Computed values

[PBEsol, Reuss's bound at 300 K] Heusler HoPd₂Pb: PBEsol Reuss bulk modulus KR at 300 K = 104.1 GPa
[r2SCAN+rVV10] Ge₇Sb₂Se₁₀ (R-3m): crystal density = 5.48 g/cm^3, energy relative to competing phases = 23 meV/atom, E_coh = 3.44 eV per atom, density of states at the Fermi level = 0.00 per eV per atom